Computed values

| crystal | symmetry | theory | net magnetic moment [μB per atom] |
|---|---|---|---|
| PdP2O6 | Pmna, orthorhombic | r²SCAN+rVV10 | 0.00 |
| MgSnCl6 | R-3, rhombohedral | r²SCAN+rVV10 | 0.00 |
| LiBeSi3N5 | P21 | r²SCAN | 0.00 |
| gamma-chromium oxyhydroxide | Cmc2_1, orthorhombic | r²SCAN+U+rVV10 | 0.00 |
| YScPd2 | Fm-3m, cubic | r²SCAN | 0.00 |
| Li2ThBi2 | P-3m1, trigonal | r²SCAN+rVV10 | 0.00 |
| LuAlO3 (LuAP) | R3c, rhombohedral | r²SCAN | 0.00 |
| KRh2Ge2 | I4/mmm, tetragonal | r²SCAN | 0.00 |